We ran r2SCAN+rVV10 on the short-circuited Ru(0001)/Pca2_1-Hf$_{0.5}$Zr$_{0.5}$O$_{2}$(111)/Ru(0001) heterostructure (6 cation planes thick, ordered alloy, hcp Ru strained to fit the film, abrupt single-domain model, polarization counted from cubic fluorite, with Hf in place of all the outermost cations at its top interface, polarized away from the top interface, at the interface that the polarization points away from) (remark: not checked against measurements) and found that its areal density of contacts between oxygen in the film and ruthenium in the electrode is 11.0 per nm², its minimum d(O–Ru) across the interface (film O, electrode Ru) is 1.98 Å, its mean contact distance between the film's oxygen and the electrode's ruthenium atoms is 2.20 Å, its areal density of contacts between hafnium in the film and ruthenium in the electrode is 33.1 per nm², its minimum d(Hf–Ru) across the interface (film Hf, electrode Ru) is 2.98 Å and its mean contact distance between the film's hafnium and the electrode's ruthenium atoms is 3.43 Å.

When a shorted Ru(0001)/t-HfO$_{2}$(100) (P42/nmc)/Ru(0001) capacitor (8 cation planes thick, clamped to the polar phase's lattice, pseudocubic indices, fourfold axis in the plane along the polar phase's long axis, hcp Ru strained to fit the film, abrupt single-domain model, at the narrower of its two interfaces) is calculated with r2SCAN+rVV10 (remark: not checked against measurements; the electrode is strained by up to 6.4%; the film's middle turned polar; the film reconstructed here), the areal density of contacts between oxygen in the film and ruthenium in the electrode is 10.2 per nm², the minimum d(O–Ru) across the interface (film O, electrode Ru) is 2.10 Å, the mean contact distance between the film's oxygen and the electrode's ruthenium atoms is 2.18 Å, the areal density of contacts between hafnium in the film and ruthenium in the electrode is 31.8 per nm², the minimum d(Hf–Ru) across the interface (film Hf, electrode Ru) is 2.71 Å and the mean contact distance between the film's hafnium and the electrode's ruthenium atoms is 3.25 Å.